tetragonal AgTaO3(101) surface, 6.4 Å thick layer | DFT-PBEsol | valence band maximum below the vacuum level 6.2 eV
K4ThO4(010) surface (C2/m, No. 12), 5.6 Å thick layer | hybrid DFT (HSE06) | valence band maximum below the vacuum level 3.0 eV